When W substituting for Hf (W_{Hf}) in Hf2NbMo3 (No. 166) (1-in-8 replacement) is calculated with TM (remark: doubtful: it includes the strain energy of another functional's geometry), the substitution energy is 1.28 eV.

When Sn substituting for Zn (Sn_{Zn}) in B1 ZnO (1-in-27 replacement) is calculated with DFT-PBEsol, the substitution energy is 1.97 eV.

We ran GAM on Pd substituting for Ru (Pd_{Ru}) in Ru2Al3 (No. 139) (1-in-18 replacement) (remark: doubtful: it includes the strain energy of another functional's geometry) and found that its substitution energy is -0.14 eV.

We ran DFT-r2SCAN on I substituting for Se (3-fold site) in Mo3Se4 (R-3) (1 in 16) and found that its substitution energy is 0.02 eV.